DFT results

Formula & Symmetry & Theory & Electronic permittivity & Refractive index & Birefringence & Reflectance below the gap & Electronic polarisability [Å³ per formula unit] \\
\hline
K3BiO3 & #217 & HSE06 & 2.88 & 1.70 & 0.000 & 0.067 & 14.0 \\